Computed values

[DFT (PBEsol)] CsAs4N3O6 in P6/mmm, +1.8% shear strain between [1-100] and [11-20]: calculated lowest direct band-gap energy E_dir = 3.250 eV
[DFT-LDA] monoclinic PbGe7SeTe7 in #8, -4.5% uniaxial strain parallel to [100]: calculated lowest direct band-gap energy E_dir = 0.838 eV
[HSE06 hybrid DFT] tetragonal Al3B2P5 in #119, in the Al3B2As5 lattice: calculated lowest direct band-gap energy E_dir = 1.647 eV, reciprocal of the direction-averaged inverse hole effective mass = 0.364 m0
[PBE0] ThCr2Si2-type BaCu2S2, [001]–[100] shear strain: +1.8%: calculated lowest direct band-gap energy E_dir = 1.539 eV [experimental value: unstrained BaCu2S2 (α, Pnma): band gap 2.3 eV]
[B3LYP] Ba4AgAuO6 in Cmcm, at 20 GPa: calculated lowest direct band-gap energy E_dir = 3.233 eV
[HSEsol] tetragonal C6H8FNSe2 in #76: calculated lowest direct band-gap energy E_dir = 3.825 eV
[HSE06 hybrid DFT] cubic ordered Zn0.25Hg0.75Te in #215: calculated lowest direct band-gap energy E_dir = 0.417 eV
[HSE06 hybrid DFT] tetragonal AgAuGa2Se4 in #82: calculated lowest direct band-gap energy E_dir = 0.811 eV
[HSE06+D3] trigonal antimony telluride in #164, +2% uniaxial strain parallel to [1-100]: calculated lowest direct band-gap energy E_dir = 0.539 eV, strain-induced change in total energy = 2.279 meV atom⁻¹, applied uniaxial stress (σ > 0 for tension) = 1.120 GPa
[SCAN] triclinic La2AgAuO4 in #2, +2% uniaxial strain parallel to [010]: calculated lowest direct band-gap energy E_dir = 2.131 eV
[GW (G0W0@HSE06)] tetragonal Ba2PH in #129: calculated lowest direct band-gap energy E_dir = 1.651 eV
[vdW-DF-cx] USbAsO6, 2D sheet, ε_biax = +3% in plane: calculated lowest direct band-gap energy E_dir = 1.992 eV
[DD-RSH-CAM] triclinic C6H16Cu2N2O12 in #2, P = 1.5 GPa: calculated lowest direct band-gap energy E_dir = 1.392 eV
[mBEEF] Sn2ZnCdTe4 in P3m1, +1% biaxial strain in the (0001) plane: calculated lowest direct band-gap energy E_dir = 0.473 eV
[HSE06 hybrid DFT] monoclinic Ag3SbO4 in #15, in the Ag3AsO4 lattice: calculated lowest direct band-gap energy E_dir = 1.046 eV
[HSE06+D3] rhombohedral CIN in #160: calculated lowest direct band-gap energy E_dir = 5.850 eV, G_Hill = 4.66 GPa, Young's modulus (Voigt–Reuss–Hill average) = 11.73 GPa, C11 = 7.42 GPa, C12 = 2.43 GPa, C13 = 0.59 GPa
[LAK] hexagonal NaNbSe2 in #187: calculated lowest direct band-gap energy E_dir = 1.242 eV
[HSE06 hybrid DFT] Pb2Hg2SeTe3 in Cm: calculated lowest direct band-gap energy E_dir = 0.612 eV
[HSE06@PBE] orthorhombic antimony selenoiodide in #62, +1.5% biaxial strain parallel to (001): calculated lowest direct band-gap energy E_dir = 2.063 eV
[HSE06 hybrid DFT] Pb3SnTe4 in C2/m, -0.5% biaxial strain in the (001) plane: calculated lowest direct band-gap energy E_dir = 0.890 eV
[HISS] monoclinic C2N2S4 in #14: calculated lowest direct band-gap energy E_dir = 4.516 eV
[DD-r2SCANH] C18H10Cl2Sb2 in P21/c: calculated lowest direct band-gap energy E_dir = 4.494 eV
[rVV10] Na2H16SO12 in P-1: calculated lowest direct band-gap energy E_dir = 4.909 eV
[DD-RSH-CAM] triclinic C46H44N6Se2 in #2: calculated lowest direct band-gap energy E_dir = 1.857 eV